Computed values

compound, symmetry, theory, ΔH_f [eV/atom]
tantalum platinum telluride TaPtTe5, No. 63, r2SCAN+D3(BJ), -0.39
hafnium titanium bismuth antimonide Hf2Ti4BiSb, No. 2, r²SCAN, -0.31